Computed values

## N2H4 on a-Al2O3 with 7.2 F per nm², coverage 0.90 per nm², intact
r2SCAN+rVV10 results
remark: one small patch, and a learned potential made the glass; the surface is metastable, as it has a lower form
shortest bond length between an N atom of the adsorbate and an Al atom of the surface: 2.02 Å
largest Δr(N–N) upon adsorption: 0.013 Å
largest-magnitude change in N-H bond length on adsorption (signed): 0.007 Å